Simulation summary

We ran DFT-r2SCAN on potassium bismuth tantalum oxide (K2BiTaO6) (Cmmm, orthorhombic) and found that its density is 6.93 g/cc, its E_hull (compound itself excluded from the hull) is 46 meV per atom and its cohesive energy is 4.96 eV atom⁻¹.
We ran DFT-r2SCAN on La2CBr2 (R-3m, rhombohedral) and found that its ΔH_f is -1.40 eV atom⁻¹.
When sodium copper arsenide (Na7Cu4As4) (Pm, monoclinic) is calculated with DFT-r2SCAN, the ΔH_f is -0.39 eV atom⁻¹.
We ran DFT-r2SCAN on HfPt2 intermetallic (I4/mmm, tetragonal) and found that its calculated band gap is 0.00 eV.